Computed values

Q: What does hybrid DFT (HSE06) give for beta-Y2NCl3 (No. 12)?
A: The computed widest DOS gap near the Fermi level EF is 3.109 eV and the computed energy separation between the highest filled and lowest empty states is 3.109 eV.